We ran DFT (PBEsol) on WPd3 (space group I4/mmm) (uniaxially strained by +1% along [110]) and found that its average volume per atom is 14.6 A^3/atom. When Ta2MoN3 (space group P-62c) is calculated with r²SCAN+SOC, the average volume per atom is 11.2 A^3/atom. When Ra2YMoO6 (space group Fm-3m) (under biaxial strain of -0.75% in the (001) plane) is calculated with HSE06 hybrid DFT, the average volume per atom is 14.9 A^3/atom. When ordered Cs1.5Na1.5As (space group R-3m) is calculated with DFT (PBEsol), the average volume per atom is 39.1 A^3/atom. When LuScZnIn (space group I4/mmm) (under biaxial strain of +3% in the (110) plane) is calculated with r2SCAN meta-GGA, the average volume per atom is 22.0 A^3/atom. We ran SG4 on Ga6AlAsSb6 (space group Imm2) and found that its average volume per atom is 27.5 A^3/atom. When Al3NPAs (space group Imm2) is calculated with PET-MAD-S 1.6 (machine-learned potential), the average volume per atom is 17.2 A^3/atom. We ran r2SCAN meta-GGA on ScCu4Cd (space group F-43m) (+1.2% biaxial strain in the (110) plane) and found that its average volume per atom is 14.5 A^3/atom.